Computed values

Crystal & Space group & System & Theory & Remark & Result \\
\hline
InGaZnO4 & P2/m & Al on Ga's site next to Zn on Ga's site, Ga and Zn ordered in rows, charge 0, spin 1/2, about Cs symmetry, nucleus: In with 6 O at 2.15 to 2.23 Å, 4.42 Å from the atom with the most spin, mean of 2 alike & HSE & - & net spin on the atom (in its Voronoi cell) 0.000 electrons; net s spin on the atom (in its PAW sphere) -0.001 electrons; net d spin on the atom (in its PAW sphere) 0.001 electrons \\
zinc-blende Si0.5Ge0.5 & F-43m, no. 216 & (P_Si–H_i) defect complex, an ordered alloy, charge +1, spin 1/2, about C3v symmetry, nucleus: Si with 4 Ge at 2.38 to 2.40 Å, 6.57 Å from the atom with the most spin, mean of 3 alike & PBEsol on HSE06 geometries & this charge is never the stable one & net spin on the atom (in its Voronoi cell) 0.009 electrons \\
m-HfO2 & - & Ru_i, charge +2, spin 1, about Ci symmetry, nucleus: Ru with 4 O at 2.00 Å and 2 Hf at 2.56 to 2.57 Å, part of the defect and with the most spin & DD-PBE0 on HSE06 geometries & the ground state is unsure & net spin on the atom (in its Voronoi cell) 1.628 electrons \\
diamond cubic Si & Fd-3m, no. 227 & (Se_Si–v_Si) defect complex, charge 0, spin 1, about C3v symmetry, nucleus: Si with 4 Si at 2.35 to 2.37 Å, 2.37 Å from the atom with the most spin, mean of 6 alike & PBEsol on HSE06 geometries & the ground state is unsure & net spin on the atom (in its Voronoi cell) 0.048 electrons \\
4H-SiC & P63mc & vacancy of Si, 4H polytype, charge -1, spin 3/2, on the hexagonal site of Si, about C3v symmetry, nucleus: Si with 4 C at 1.84 to 1.90 Å, 1.84 Å from the atom with the most spin, mean of 3 alike & DD-PBE0 on HSE06 geometries & - & net spin on the atom (in its Voronoi cell) 0.009 electrons \\
quartz (SiO2) & P3221, no. 154 & (C_Si–F_O) defect complex, charge 0, spin 1/2, about C1 symmetry, nucleus: Si with 4 O at 1.61 to 1.64 Å, 2.66 Å from the atom with the most spin & DD-PBE0 on HSE06 geometries & - & net spin on the atom (in its Voronoi cell) 0.003 electrons \\
HfSiO4 & I41/amd & N on O's site, charge 0, spin 1/2, about Cs symmetry, nucleus: Si with 3 O at 1.62 Å and 1 N at 1.71 Å, 1.71 Å from the atom with the most spin & HSE & - & net spin on the atom (in its Voronoi cell) 0.015 electrons; net s spin on the atom (in its PAW sphere) -0.004 electrons; net p spin on the atom (in its PAW sphere) -0.005 electrons; net d spin on the atom (in its PAW sphere) 0.009 electrons \\
beta-Si3N4 & - & (v_N–H_i) defect complex, charge -3, spin 1/2, on the N site with 3 Si at a mean 1.74 Å, about Cs symmetry, nucleus: Si with 4 N at 1.71 to 1.75 Å, 5.01 Å from the atom with the most spin, mean of 2 alike & HSE & - & net spin on the atom (in its Voronoi cell) 0.015 electrons; net s spin on the atom (in its PAW sphere) 0.006 electrons; net p spin on the atom (in its PAW sphere) 0.007 electrons; net d spin on the atom (in its PAW sphere) 0.001 electrons \\